First-principles data

Crystal, Symmetry, Functional, Result, measured
orthorhombic CaZrO3, Pnma, diffusion Monte Carlo on cohesion (with LDA's fixed nodes), cohesive energy E_coh from diffusion quantum Monte Carlo 6.87 eV/atom, -
tetragonal YGeTe, #129, DFT (PBE), mean atomic volume 25.5 Å3/atom, -
Cs2Rb4SbP, R-3m, r²SCAN+rVV10, density ρ 4.01 g/cm³; energy relative to the most stable decomposition products 8 meV atom⁻¹; cohesion energy 1.84 eV/atom, -
rutile-type palladium(II) fluoride, -, DFT (PBE), density ρ 5.51 g/cm³; cohesion energy 3.12 eV/atom, "density = 5.76 g/cm³ (tetragonal, 298 K); PdF2 (phase not stated): cohesive energy = 3.46 eV per atom (heats of formation)"
orthorhombic BeZrN2, #62, r2SCAN meta-GGA, density ρ 5.69 g/cm³; cohesion energy 6.29 eV/atom, -
monoclinic BeH2B2O5, #4, DFT (PBE), formation enthalpy -2.00 eV/atom, -
cubic Rb2NaBiF6, #225, HSE06 hybrid DFT, net spin moment 0.00 μ_B/atom, -
monoclinic PrBS3, #15, r2SCAN meta-GGA, formation enthalpy -1.39 eV/atom, -